Simulation summary

clean TiN(100), surface N atom (bonded to 4 Ti, and to Si of the adsorbate; 0.5 Å above the adsorbate-free surface's top heavy atom) beside intact adsorbed Si(nPr)Cl3, coverage 0.86 per nm² by r2SCAN+rVV10 (remark: at best metastable, as a reacted form is lower; a bond of the surface opens) → shortest bond length N-Ti 2.26 Å, longest bond length N-Ti 2.34 Å, bond length N-Si (to the adsorbate) 1.73 Å